Within ωB97X-D3(BJ), the reactant complex of the gas-phase ligand exchange SnH3(CH3) + BH3 → SnH4 + BH2CH3 (singlet) is found to have a r_B–C (bond formed during the reaction) of 3.43 angstrom and a MBO of the B–C bond that forms in the reaction of 0.00.
the transition state of the gas-phase ligand exchange Mo(CH2CHCH2)Cp(CO)2 + BCl3 → MoCpCl(CO)2 + BCl2CH2CHCH2 (spin multiplicity 1, reaction step 2/2) was studied in ωB97X-D3(BJ), where its r_B–C (bond formed during the reaction) equals 1.57 angstrom and its MBO of the B–C bond that forms in the reaction equals 1.14.